DFT results

LAK on r2SCAN geometries run on hexagonal ZnO (P63mc) in which Sb substitutes for 1.39% of the Zn (dopant concentration 5.9×10²⁰ cm⁻³), periodically repeated neutral impurity with 3m point symmetry, at the pure host's r2SCAN lattice constants, SOC not included (remark: the same calculation in HSE06 missed its lab check; another form is close in energy, and other methods may prefer it) finished: electron optical mass parallel to c for the rigid-band host at equal carrier concentration = 0.389 m_e, optical effective mass perpendicular to the c axis (undoped host, rigid bands, same electron concentration) = 0.403 m_e
scalar-relativistic LDA run on single gas-phase pair of neutral Si and Ar atoms, lowest electronic state found, relative to the separated-atom limit (remark: not checked against measurements) finished: interatomic potential energy U(r) at r = 1.6 Å = 5.898 eV, interatomic potential energy U(r) at r = 1.8 Å = 2.396 eV, interatomic potential energy U(r) at r = 2 Å = 0.855 eV, interatomic potential energy U(r) at r = 2.2 Å = 0.172 eV, interatomic potential energy U(r) at r = 2.4 Å = -0.113 eV, interatomic potential energy U(r) at r = 2.6 Å = -0.208 eV